Calculated properties

Crystal & Symmetry & System & Functional & Remark & Result \\
\hline
TaN(11-20) slab & P-62m, No. 189 & ε-phase structure, 15.6 Å slab, relaxed in the 1×1 cell, cut between atomic planes 1.58 Å apart, with N outermost on one side and Ta on the other, on the side cut with Ta outermost, for the N atom 0.80 Å below the outermost atom & DFT (r2SCAN) & may depend on the slab's thickness; r2SCAN probably overstates the clean faces' magnetism; the clean faces are a reconstruction, which may need heat to form & outward displacement from the ideal bulk position 0.31 Å; in-plane shift Δr_∥ from the bulk lattice site 0.01 Å; partial charge from Bader analysis -1.75 e; shortest nitrogen-tantalum distance 2.198 Å \\
Sb_2O≡Ga• centre near the interface of Al2O3 on Ga-terminated GaSb(001) & - & 0.2 Å into the GaSb from interface 1, the upper cation-terminated (001) face of GaSb against Al2O3, total charge 0, reaction: Ga• + H2O → Ga-OH + H & DFT (r2SCAN) & one path at one site in one model; the released atom ends up bonded, not free; the reactants have a lower arrangement; the products have a lower arrangement; not checked against measurements & reaction energy -0.44 eV \\
In & I4/mmm, No. 139 & bct, (011)[1-11] shear, other stress components relaxed & DFT (r2SCAN) & in r2SCAN the structure is unstable, or nearly so, even before it's strained & relative volume change at 1.4% shear strain 0.0 %; relative volume change at 3.5% shear strain 0.1 %; relative volume change at 5.2% shear strain 0.2 %; relative volume change at 6.1% shear strain 0.3 %; relative volume change at 7% shear strain 0.3 %; relative volume change at 7.4% shear strain 0.3 % \\
silanol-terminated SiO2 (α-cristobalite, (101) face) with 4.9 single ≡Si–OH sites per nm² & - & N atom (in C4H13MoN2O; bonded to 2 C and Mo; one of 2 alike) of the adsorbed product of the step O-Mo(NMe2)3* + H2O → O-Mo(NMe2)2(OH)* + HNMe2 (earlier: Mo(NMe2)4 binds at O-H and loses NMe2 as HNMe2), surface coverage 0.61 nm⁻² & PBEsol ΔSCF on r2SCAN+rVV10 geometries & not checked against measurements; not fully relaxed in its magnetic state; the product may have lower forms & N 1s CLS vs. N bonded to 2 C and Mo in gaseous Mo[N(CH3)2]4 0.75 eV \\
h-BN & P63/mmc & O on N's site next to O on N's site, at the measured lattice, charge -1, spin 1/2, about C1 symmetry, nucleus: B with 2 N at 1.45 to 1.48 Å and 1 B at 1.63 Å, 1.63 Å from the atom with the most spin & r2SCAN on HSE06 geometries & in a test radical the isotropic part was over 25% off the all-electron value & a_iso(¹¹B) 16.0 MHz; A_dip(¹¹B) (A∥ = A_iso + 2A_dip) 17.5 MHz \\
Nb at the Σ3 (112)[1-10] symmetric tilt grain boundary in fcc Cu & - & one solute atom per 0.63 nm² & DFT (PBEsol) & the same calculation in r2SCAN missed its lab check & solute segregation energy to the lowest-energy site from a substitutional site in bulk Cu (negative if bound) -0.33 eV \\
o-HfO2 & Pca21, No. 29 & fluorine substituting for oxygen adjacent to zirconium substituting for hafnium, charge 0, spin 1/2, on the O site with 3 Hf at a mean 2.10 Å, about C1 symmetry, nucleus: O with 2 Hf at 2.01 to 2.09 Å and 1 Zr at 2.20 Å, 2.2 Å from the atom with the most spin & hybrid DFT (HSE06) & the electron may be partly the host's own & ¹⁷O principal hyperfine coupling constant (smallest in magnitude) 0.30 MHz; ¹⁷O HFC principal value A_ii (second largest in magnitude) 0.79 MHz; largest-magnitude principal value of the ¹⁷O hyperfine tensor -13.0 MHz; core spin-polarisation contribution to A_iso(¹⁷O) 2.77 MHz \\
monoclinic ZrO2 & P21/c, No. 14 & carbon substituting for oxygen adjacent to nitrogen substituting for oxygen, charge 0, spin 1/2, on the O site with 4 Zr at a mean 2.21 Å and the O site with 3 Zr at a mean 2.09 Å, about C1 symmetry, nucleus: Zr with 6 O at 2.07 to 2.31 Å and 1 C at 2.41 Å, 3.69 Å from the atom with the most spin & hybrid DFT (HSE06) & this charge is never the stable one; the sign means little, as η is near 1 & ⁹¹Zr nuclear quadrupole coupling constant (NQCC) -34.7 MHz; η_EFG 0.92 \\
In-Ga-Zn oxide (amorphous, 10:1:1 metal atomic ratio) & - & O atom (bonded to 4 In at 2.07 to 2.37 Å), quenched structure 5, no defects & LAK on r2SCAN geometries & such values missed their lab check; a learned potential made the glass & ¹⁷O NMR quadrupolar coupling parameter C_Q 1.89 MHz \\
free-standing Hf0.5Zr0.5O2 slab (parent phase: non-polar orthorhombic Pbcn, orientation: (101), cation layers: 8) & - & bare slab with cations ordered in alternating Hf and Zr planes, Miller indices for a 4.9 × 5.7 × 5.2 Å cell & r2SCAN+rVV10 & not checked against measurements; it may have no barrier to the lower form; only metastable & relative energy (vs. this slab's lowest-energy structure found) 63 meV per cation; size of the vacuum-level shift from one face to the other 0.06 eV \\
Ir impurity at the Sigma 3 (111) symmetric tilt boundary about [1-10] in bcc Mo & - & solute concentration at the boundary of 1 atom/0.69 nm² & DFT (r2SCAN) & this method missed its lab check & solute segregation energy to the lowest-energy site from a substitutional site in bulk Mo (negative if bound) -1.47 eV \\
γ-TiAl(110) slab with one Sc-for-Al substitution 2.7 Å from its Al-terminated surface & - & indexed on the four-atom unit cell & rev-vdW-DF2 & - & height h of Sc above the top atoms of the bare surface -2.65 Å; off-center displacement of Sc 0.09 Å; nearest-neighbor Sc–Al distance 2.80 Å; nearest-neighbor Sc–Ti distance 2.88 Å; net charge on scandium (Bader partitioning) 0.95 e; largest atomic displacement in the host lattice 0.15 Å \\
H migration toward the surface in the Si/Ti-terminated C54-TiSi2(131) slab & - & axes a < b < c, the most weakly bound atom of an adsorbed layer of 9.5 H atoms/nm² (7 per cell), with the others left on the surface, from its most stable site 2.15 to 4.3 Å deep to that up to 2.15 Å deep, no tunneling & RPBE + harmonic transition-state theory on rescaled rev-vdW-DF2 geometries and vibrations & not checked against measurements & log₁₀ k (T = 200 °C, k in s⁻¹) 8.2; log₁₀ k (T = 300 °C, k in s⁻¹) 9.0; log₁₀ k (T = 400 °C, k in s⁻¹) 9.6 \\
MoP & P-6m2, No. 187 & solute Ir atoms, rich limits from the elemental reference phases or the onset of spontaneous vacancy formation, neglecting secondary compound phases & optB86b-vdW on r2SCAN geometries & not checked against measurements & equilibrium interstitial diffusion activation energy Q in the Mo-rich limit, measured from its lowest-energy site 5.64 eV; equilibrium interstitial diffusion activation energy Q in the P-rich limit, measured from its lowest-energy site 7.02 eV \\
aqueous-phase oxidation of GeH2(OH)-TeGeH3 (a model cluster for GeTe) with H2O2 at the Ge-Te bond & - & 3 further explicit waters, etchant at 1 mol/L, a second alternative to the lowest path found, multistep oxidation & ωB97M-V/C-PCM//B3LYP-D4 & this method missed its lab check & free energy of activation ΔG_act (25 °C, max. rise from reactants or any prior minimum) 123.1 kJ mol⁻¹ \\
Si–Si bond of the Si cluster SiF3–SiH3 oxidized by aqueous H2O2 in the presence of F⁻ & - & stepwise oxidation by 1 molar preassociated etchant with 3 added explicit waters & PBE0-D3(BJ)/SMD//B3LYP-D4 & this method missed its lab check & Gibbs free energy of association of the separated reactants into the reactant complex at 25 °C 25.0 kJ mol⁻¹; G(first intermediate, adduct) − G(separated reactants) at 25 °C -25.2 kJ mol⁻¹; relative free energy at 25 °C of the adduct formed as the second intermediate, with the sum of the isolated reactants set to zero 20.6 kJ mol⁻¹; G_rel(TS3) referenced to separated reactants, Si-O bond making, Si-Si and O-O bond breaking plus H transfer, 25 °C 27.1 kJ mol⁻¹; ΔG(separated reactants → product complex) at 25 °C -541.8 kJ mol⁻¹ \\
4H-SiC & - & magnesium substituting for silicon adjacent to the carbon self-interstitial, 4H polytype, charge +1, spin 1/2, on the quasi-cubic site of Si, about Cs symmetry, nucleus: C with 1 C at 1.52 Å and 3 Si at 1.91 to 1.95 Å, 1.52 Å from the atom with the most spin & PBEsol on HSE06 geometries & - & ¹³C isotropic hyperfine parameter a_iso 0.81 MHz; axial component b of the carbon-13 hyperfine tensor (A∥ = a + 2b) 7.26 MHz; net unpaired spin inside the atomic Voronoi polyhedron 0.074 electrons \\
Cu replacing Al at the coincidence interface of RhAl(110) with O-terminated α-quartz SiO2(0001) & - & area per solute 1.25 nm², supercell with 10:6 surface cells, rotation angle 0°, in-plane strains in SiO2 of 0.9% and -1.1% & DFT (r2SCAN) & this method missed its lab check; an idealized interface, with no sites tried inside the SiO2; the partner has distorted; the conductor would break within itself first; the fracture surfaces are metastable; the bare oxygen-rich face may have a lower form & solute-induced change in the work of separation per solute atom in the Rice-Wang model, solute on the RhAl side after fracture (negative = embrittling) -1.18 eV; change in ideal work of separation per unit area on solute segregation, solute remaining on the RhAl surface -0.15 J m-2 \\
amorphous In-Ga-Zn oxide (In:Ga:Zn = 2:3:1) & - & O atom (bonded to 3 In; 2.73 Å from the defect) at interstitial H (charge -1; as H on metal; nearest metals Ga at 1.5 Å, Ga at 2.5 Å, Ga at 2.7 Å, In at 2.9 Å and In at 3.2 Å) & HSE06 on r2SCAN geometries & such values missed their lab check; a learned potential made the glass; usually not the lowest form at this charge & ¹⁷O NMR quadrupolar coupling parameter C_Q 6.35 MHz \\
SiO2-covered Si(001) strained by 1.5% in biaxial compression & - & added O atom (bonded to 2 Si at 1.62 to 1.65 Å with an angle of 131°; 0.1 Å into the Si from the interface) at interstitial O (charge 0; 0.1 Å into the Si from the interface) in a stack & r2SCAN ΔSCF on HSE06 geometries & atoms' shifts narrowly missed their lab check; one small model of the interface; includes this model's interface dipole & O 1s XPS peak shift toward higher binding energy from the average position inside the amorphous SiO2 before the defect is introduced -1.05 eV \\
Si on Ga's site with added H near the interface of Al2O3 on GaN(0001) & - & interface 1 (Al2O3 on Ga-polar GaN(0001)), 6.1 Å into the GaN & DFT (r2SCAN) & one site in one model; the passivant doesn't stay bonded at the defect; the same calculation in HSE06 missed its lab check & +2/0 CTL relative to the GaN VBM 1.83 eV \\
acid dissociation [Sc(C2H5NO2)(OH)(H2O)4]²⁺ ⇌ [Sc(C2H4NO2)(OH)(H2O)4]⁺ + H⁺ in water & - & ligand, in any protonation state: glycinate & ωB97M-V/SMD//B3LYP-D4 with 12 explicit outer waters & this method missed its lab check; the method's mean absolute error on like measurements is 1.6 log units & acid ionization constant (pK_a) at 25 °C 4.8; Δ_rG° at 25 °C 27.6 kJ mol⁻¹ \\
HfN & Fm-3m, No. 225 & beryllium substituting for nitrogen & DFT (r2SCAN) & not checked against measurements & heat of solution of beryllium (references: bulk Be, N2) 4.38 eV \\
CuCl* → Cu* + Cl*, θ-CuAl2(001), Al-terminated, 6.2 C2H5·nm⁻² pre-adsorbed & - & periodic surface cell of 1.46 square nanometres & rev-vdW-DF2 & this method puts whole depositions too far uphill; the surface itself rearranges; the layer rearranges into a lower form than its reference; an adsorbed atom has sunk below the surface; the layer has a lower arrangement that the search missed & reaction energy for separately adsorbed reactants and products -0.65 eV \\
an extra C atom in amorphous Ti47N33O20 & - & in one cell, at the highest saddle of the easiest endless path, with nearby atoms N 1.38, Ti 1.97, Ti 1.98, Ti 2.02 Å away, without zero-point energy & DFT (r2SCAN) & not checked against measurements; an unconverged hop may be higher; for H in metallic glasses such barriers are mostly above the measured ones; a learned potential made the glass & apparent activation energy of permeation per atom, diamond reference 3.32 eV \\
clean (111) surface of rhodium & - & surface Rh atom (bonded to 9 Rh, and to 2 C of the adsorbate; 0.2 Å above the adsorbate-free surface's top heavy atom; one of 2 alike) beside intact adsorbed Ru(EtCp)2, surface coverage 1.01 nm⁻² & r2SCAN on r2SCAN+rVV10 geometries & partly dissociated, with a bond stretched by over 18% & Bader effective charge of rhodium in the ground state 0.06 e; Rh Bader charge (core-hole state, incl. hole charge) -0.06 e \\
CH3 adsorbed on the Al-terminated RuAl(100) surface precovered with 14.9 Al atoms/nm² & - & periodic surface cell of 1.07 square nanometres & r2SCAN+rVV10//rev-vdW-DF2 & the same calculation in rev-vdW-DF2 missed its lab check on clean surfaces; the layer is metastable & energy of adsorption (negative = exothermic) -2.42 eV; weakening of adsorption relative to the clean surface (positive if weaker) -0.30 eV \\
reaction Ru(C6H6)(chd)* → Ru(chd)* + C6H6* on Ru(10-15) & - & chd: 1,3-cyclohexadiene & optB88-vdW//rev-vdW-DF2 & the same calculation in rev-vdW-DF2 missed its lab check; an adsorbate's ring lies on the surface, and has nearly left its metal; no saddle, as the path falls straight to the products & activation energy along the proposed path, from the adsorbed reactant 0.00 eV \\
Ni3Si & Pm-3m & interstitial Pt & optB86b-vdW on r2SCAN geometries & not checked against measurements; it pushes an atom of Ni off its site & dissolution energy of Pt, referenced to bulk Pt 3.31 eV \\
m-HfO2 (space group P21/c) with substitutional Al at 12.5% and Si at 6.25% of cation sites plus charge-compensating vacancies at 3.12% of O sites & - & zero pressure, one Hf26Al4Si2O62 SQS & HSE06 on r2SCAN+rVV10 geometries & not checked against measurements & calculated energy band gap (counting any defect levels) 5.79 eV \\
beta-Ga2O3 & C2/m, No. 12 & beryllium substituting for gallium adjacent to titanium substituting for gallium, charge 0, on the Ga site with 4 O at 1.84 to 1.87 Å and the Ga site with 6 O at 1.94 to 2.08 Å, atom: Be with 4 O at 1.61 to 1.87 Å, part of the defect & r2SCAN ΔSCF & such values missed their lab check, which had only other elements & Be 1s core-level shift with respect to Be_Ga in the -1 charge state 0.60 eV \\
(110)-oriented silicon with hydrogen surface termination outside the reaction site & - & band of the Si-H stretch of SiH bonded to three Si (4 modes per cell) at the reacting site after the step SiCl4(g) → SiCl3* + Cl* (at two bonded surface atoms (bare Si and bare Si)), slab model with a cell area of 1.3 nm² & rev-vdW-DF2 & the product may have lower forms & harmonic band position averaged over modes with intensities as weights 2116 cm^-1 \\